DFT results

| compound | symmetry | system | functional | remark | result |
|---|---|---|---|---|---|
| WPt<sub>2</sub>Cu | P4/mmm | neutral tungsten-on-copper antisite defect, 32-atom supercell, referenced to the pure elements | r²SCAN | - | defect formation energy 1.39 eV |
| Ti<sub>2</sub>Te | I4/mmm | titanium-site hafnium, 1 of 18 replaced | r²SCAN-L | - | energy of substitution 0.34 eV |
| Hf<sub>5</sub>Co<sub>2</sub>Pt | Fmmm | - | PBEsol | - | N(E) within ~0.4 eV of E<sub>F</sub> 1.060 states/eV per atom |
| Ni<sub>12</sub>P<sub>5</sub> | P-1 | neutral phosphorus vacancy (10-fold site), 34-atom supercell | BEEF-vdW | doubtful: the average over energy may be far from the value at the Fermi level itself, and can even change the other way | N(E) within ~0.4 eV of E<sub>F</sub> 0.538 states/eV per atom |
| Ba<sub>3</sub>SrTaNbO<sub>9</sub> | P3m1 | - | vdW-DF-C09 | doubtful | directionally averaged hole effective mass (harmonic mean) 1.732 mₑ |
| Bi<sub>3</sub>SbSTe<sub>5</sub> | Cm | neutral tellurium vacancy (site 3 of 5), 30-atom supercell | rVV10 | - | average outward displacement of the defect's nearest neighbors -0.121 Å; maximum atomic displacement in the host lattice 0.133 Å |
| ordered Ge<sub>0.125</sub>Si<sub>0.875</sub> | C2/m | neutral silicon vacancy (site 4 of 7), supercell of 48 atoms, under germanium-rich conditions | vdW-DF3-opt2 | doubtful: it includes the strain energy of another functional's geometry | defect formation energy 3.16 eV |
| Mn<sub>5</sub>B<sub>2</sub>Ga | I4/mcm | - | SCAN+rVV10 | - | magnetic moment per atom 1.28 Bohr magnetons per atom |
| K<sub>2</sub>MnHgCl<sub>6</sub> | P-1 | - | PBEsol | not the ground state | magnetic moment per atom 0.50 Bohr magnetons per atom |
| Cd<sub>4</sub>GeSe<sub>6</sub> | Cc | cadmium-site indium (site 2 of 4), 1 of 16 replaced | r²SCAN+D3(BJ) | doubtful: it includes the strain energy of another functional's geometry | energy of substitution 0.74 eV |
| A15 V<sub>3</sub>Pd | Pm-3n | palladium-site tungsten, 1 of 8 replaced | vdW-DF3-opt2 | - | energy of substitution 0.07 eV |
| LaPdAuSn2 | P21/m | (010) surface, 9.2 Å film | r²SCAN+D3(BJ)-ATM | - | specific surface energy 1.12 J/m^2 |
| PtTiNb2S8 | P3m1 | - | HISS | - | N(E) within ~0.4 eV of E<sub>F</sub> 0.265 states/eV per atom |
| (110) ScZrRuCo surface | P4mm | film 9.0 angstroms in thickness | PBEsol+DMFT | - | largest long-lived d-shell local moment in the paramagnetic state 0.267 μB; largest instantaneous d-shell magnetic moment 1.462 μB; quasiparticle mass enhancement 1.207 |
| RuAsTe | P21/c | (001) surface, 8.8 Å film | HSE06 | doubtful: it includes the strain energy of another functional's geometry | specific surface energy 1.20 J/m^2 |
| (10-10) ordered Ba<sub>0.5</sub>Sr<sub>0.5</sub> surface | P-3m1 | film 14.7 angstroms in thickness | WC | doubtful: it includes the strain energy of another functional's geometry | specific surface energy 0.37 J/m^2 |
| MgCu<sub>2</sub>P<sub>2</sub>O<sub>8</sub> | P1 | neutral copper vacancy (site 2 of 2), 26-atom supercell, referenced to the pure elements | r²SCAN | - | defect formation energy 3.88 eV |
| ZrPt2Si2 | P4/nmm | neutral Si interstitial, 40-atom cell | PBEsol | - | N(E) within ~0.4 eV of E<sub>F</sub> 0.448 states/eV per atom |
| Tl<sub>3</sub>In<sub>2</sub>I<sub>5</sub> | C2/m | neutral iodine vacancy (next to 1 In and 5 Tl), 30-atom supercell, referenced to the pure elements | PBEsol | doubtful | defect formation energy 2.62 eV |
| Zn3S2Te | R3m | - | r²SCAN | - | unit-cell parameter a 3.984 Å; c lattice constant 29.39 Å |
| Y<sub>8</sub>GaSb<sub>3</sub>Te<sub>4</sub> | R-3m | neutral interstitial boron, 32-atom supercell, referenced to the pure elements | r²SCAN | - | defect formation energy 2.08 eV |
| Ni<sub>8</sub>CuRhAl<sub>10</sub> | I4/mmm | - | MACE-MPA-0 (machine-learned potential) | - | isotropic shear modulus μ (Hill approximation) 67.33 GPa; modulus of elasticity (Hill average) 178.5 GPa; highest phonon frequency at q = 0 for the cell used in the calculation 339.9 cm^-1; alloy formation enthalpy from the P4/mmm parent compounds Ni<sub>4</sub>RhAl<sub>5</sub> and Ni<sub>4</sub>CuAl<sub>5</sub> -4.208 meV atom⁻¹; Poisson's ratio ν<sub>H</sub> in the Hill approximation 0.326; v<sub>L</sub> (polycrystal) 6.520 km/s |
| (001) Ni<sub>4</sub>InSn<sub>6</sub> surface | I-42m | film 9.4 angstroms in thickness | HSE06 | - | electron work function 4.47 eV |
| (010) GaO surface | Immm | film 9.9 angstroms in thickness | HISS | - | ionisation energy 6.16 eV |